First-principles data

Compound	Space group	Method	Result
tetragonal AlGa2ZnLa	I-4m2	DFT (r2SCAN)	σ_abs/V for a small spherical nanoparticle in water at λ = 400–700 nm 11 μm²/μm³; σ_abs/V for a small spherical nanoparticle in water at λ = 700–1350 nm 4.4 μm²/μm³
orthorhombic ordered YIn1.5Al1.5	Pmmm	DFT (r2SCAN)	aluminum 3p occupation number per atom 2.0; barycentre of the filled part of the Al 3p band referenced to the Fermi energy -3.20 eV
RbLi2Be2F7	P21/c	DFT (r2SCAN)	energy offset between the first and second valence bands 0.00 eV
orthorhombic ZnAgSc2	Cmcm	DFT (r2SCAN)	ΔE_f -0.33 eV per atom
CmP5	P21/m	DFT (r2SCAN)	average QTAIM charge on Cm 1.70 e; mean Bader charge on phosphorus atoms -0.34 e
orthorhombic Ga2Ag9La3	Immm	DFT (r2SCAN)	lanthanum 5d occupation number per atom 2.2; barycentre of the filled part of the La 5d band referenced to the Fermi energy -2.25 eV; lanthanum 4f occupation number per atom 0.2; barycentre of the filled part of the La 4f band referenced to the Fermi energy -1.84 eV; silver 4d occupation number per atom 9.8; barycentre of the filled part of the Ag 4d band referenced to the Fermi energy -5.08 eV
trigonal GaCu4Pt	P-3m1	DFT (r2SCAN)	plasma energy ħω_p 7.21 eV; Fermi velocity v_F (rms) 8.95 ×10⁵ m/s; ρλ 8.59 ×10⁻¹⁶ Ω m²; minimum plasma energy ħω_p 7.03 eV; maximum plasma frequency 7.54 eV; ρ × λ (best axis) 8.26 ×10⁻¹⁶ Ω m²
Ba4AgAl	P4/mmm	r2SCAN+rVV10	density of states at the Fermi level 0.73 per eV per atom
tetragonal ordered BaZr0.25Ti0.75O3	I4mm	GW (G₀W₀@r2SCAN)	QP weight at the VBM 0.74; CBM quasiparticle weight Z 0.75; calculated band gap with SOC 3.79 eV
orthorhombic RhLa3Sb	Pnma	r2SCAN+rVV10	mean La Bader volume 25.6 Å³; mean Rh Bader volume 31.7 Å³; mean Sb Bader volume 42.1 Å³
tetragonal Al2AuIr2FeTi2	P-4m2	DFT (r2SCAN)	plasma energy ħω_p 3.62 eV; Fermi velocity v_F (rms) 3.91 ×10⁵ m/s; ρλ 15.6 ×10⁻¹⁶ Ω m²; minimum plasma energy ħω_p 3.43 eV; maximum plasma frequency 3.96 eV; ρ × λ (best axis) 13.5 ×10⁻¹⁶ Ω m²
monoclinic C16H12Br2N2	Cc	r2SCAN+rVV10	mean Bader charge on carbon atoms 0.11 e; mean Bader charge on hydrogen atoms 0.08 e; mean Bader charge on nitrogen atoms -1.29 e; mean Bader charge on bromine atoms -0.07 e